DFT results

hybrid DFT (HSE06) predicts that the CuF6NiSr(100) surface in No. 5 (8.1-Å-thick slab) has a net magnetic moment μ of 0.33 Bohr magnetons per atom.

hybrid DFT (HSE06) gives a gallium-for-tin substitution (Ga_Sn) in GeMg2O8Sn2 in No. 12 (1 in every 4 substituted) a ΔE_sub of 1.22 eV.

r²SCAN+D3(BJ) gives ordered GaTe0.375Se0.625 in No. 8 an average spacing between neighboring layers of 8.210 Å.

DFT (r2SCAN) predicts that Co substituting for Al in hcp Al in P63/mmc (1 in 36) has a ΔE_sub of -0.31 eV.

DFT (PBEsol) gives the Cl2CuFRb(100) surface in No. 140 (10.9-Å-thick slab) a work function φ of 6.26 eV.

hybrid DFT (HSE06) predicts that a tellurium-for-magnesium substitution (Te_Mg) in chalcopyrite As2MgSi (1 in every 10 substituted) (remark: doubtful: a label or description may not fit the structure that was computed) has an average distance from the dopant site to its 4 nearest neighbors of 2.872 Å.

DFT (PBEsol) predicts that a tungsten-for-manganese substitution (W_Mn) in Ga4Mn in No. 166 (1 in every 6 substituted) has a density of electronic states g(E) within roughly 0.4 eV on either side of the Fermi level of 0.372 states/eV per atom, a near-EF spin polarization of 4.16 %, a total spin magnetic moment of the cell of 0.812 Bohr magnetons and a largest atomic spin magnetic moment of 0.963 Bohr magnetons.

DFT (PBEsol) predicts that neutral hydrogen at an interstitial site (H_i) in zinc blende AsIn (32-atom cell, As-rich growth conditions) (remark: doubtful) has a ΔEf of 1.09 eV.

hybrid DFT (HSE06) gives a neutral iodine vacancy (V_I) (next to 1 Ge and 2 Sr) in a sheet of Ge2I6Sr (supercell of 27 atoms) (remark: doubtful) an ionization energy of 5.15 eV.

HLE17 gives ZrIrPdAl in F-43m a density of electronic states g(E) within roughly 0.2 eV on either side of the Fermi level of 0.644 states/eV per atom and an average vF of 3.902 10⁵ m/s.

hybrid DFT (HSE06) predicts that the (11-20) surface of Ag4Al3 in R3m (5.8 Å film) has a work function φ of 4.16 eV.

r²SCAN-L predicts that a neutral titanium vacancy (V_Ti) (site 6 of 7) in Ge3Si5Ti7W in No. 6 (32-atom cell, chemical potentials of the pure elements) (remark: doubtful: it includes the strain energy of another functional's geometry) has a ΔEf of 1.84 eV.

PBEsol+SOC gives a nickel-for-iron substitution (Ni_Fe) (site 2 of 2) in CoFe2Pt3 in No. 123 (25% Ni-doped) a density of electronic states g(E) within roughly 0.4 eV on either side of the Fermi level of 1.128 states/eV per atom, a total spin magnetic moment of the cell of 14.75 Bohr magnetons, a largest atomic spin magnetic moment of 2.880 Bohr magnetons and a maximum absolute site-resolved orbital moment m_orb of 0.094 Bohr magnetons.

DFT (PBEsol) gives a tungsten-for-tantalum substitution (W_Ta) in FeRuScTa in No. 216 (1 in every 8 substituted) a ΔE_sub of 1.10 eV.

optPBE-vdW gives an antimony-for-lead substitution (Sb_Pb) (site 3 of 5) in CdPb5Se3Te3 in No. 25 (1 in every 10 substituted) (remark: doubtful: it includes the strain energy of another functional's geometry) a ΔE_sub of 1.15 eV.

PET-OMAD-S (machine-learned potential) predicts that a scandium-for-zirconium substitution (Sc_Zr) (site 1 of 2) in C7Ta4Zr3 in No. 12 (1 in every 9 substituted) has a ΔE_sub of 0.23 eV.

DFT (PBEsol) predicts that a neutral Cu vacancy (site 2 of 2) in Ni3Cu4 in I4/mmm (35-atom cell) has a density of electronic states g(E) within roughly 0.4 eV on either side of the Fermi level of 1.021 states/eV per atom and a largest atomic spin magnetic moment of 0.428 Bohr magnetons.

DFT (r2SCAN) gives PdSbZr in No. 62 a density of electronic states g(E) within roughly 0.4 eV on either side of the Fermi level of 0.462 states/eV per atom.

DFT (r2SCAN) gives the EuGa4(100) surface in No. 139 (8.6-Å-thick slab) a surface energy of 0.78 J m⁻².

DFT (r2SCAN) predicts that the (010) surface of Pb4SnS4Se in Cm (4.2 Å film) has an ionization energy of 4.88 eV.

DFT (r2SCAN) gives the Pt3Si2Sr(10-10) surface in No. 194 (3.6-Å-thick slab) a density of electronic states g(E) within roughly 0.2 eV on either side of the Fermi level of 0.681 states/eV per atom.

DFT-LDA gives Ba2CaGe2Mg in No. 26 (remark: doubtful: it includes the strain energy of another functional's geometry) an alloy formation enthalpy from the Pnma parent compounds BaCaGe and BaMgGe of 2.127 meV atom⁻¹.

PBEsol+D3(BJ) predicts that a (001)-cut slab of AgRbS3 (≈10-Å-thick layer with the outermost S substituted by Te, indices in the ordered crystal's lattice basis) has an EA of 3.48 eV.

hybrid DFT (HSE06) predicts that an antimony-for-silicon substitution (Sb_Si) in EuKS4Si in No. 11 (1 in every 4 substituted) (remark: doubtful: the run may have ended in a false, metastable or unconverged electronic or spin state) has a density of electronic states g(E) within roughly 0.4 eV on either side of the Fermi level of 0.193 states/eV per atom and a near-EF spin polarization of 99.64 %.